DFT results

DFT-HSE06 gives the Pt<sub>i</sub> defect in alpha-Al<sub>2</sub>O<sub>3</sub> (space group R-3c) (charge +1, spin 1/2, about C1 symmetry, nucleus: Al with 4 O at 1.75 to 1.95 Å and 1 Pt at 2.19 Å, 2.19 Å from the atom with the most spin) (remark: the isotropic part lacks core polarization) a principal ²⁷Al hyperfine value (smallest in size) of -34.8 MHz, a principal ²⁷Al hyperfine value (middle in size) of -34.9 MHz and a principal ²⁷Al hyperfine value (largest in size) of -37.0 MHz.
DFT-HSE06 predicts that the (Be<sub>Al</sub> + Ti<sub>Al</sub>) complex in wurtzite AlN (charge +1, spin 1/2, about Cs symmetry, nucleus: Al with 4 N at 1.89 to 1.90 Å, 2.84 Å from the atom with the most spin) (remark: the isotropic part lacks core polarization) has a principal ²⁷Al hyperfine value (smallest in size) of 6.34 MHz, a principal ²⁷Al hyperfine value (middle in size) of 6.35 MHz and a principal ²⁷Al hyperfine value (largest in size) of 7.57 MHz.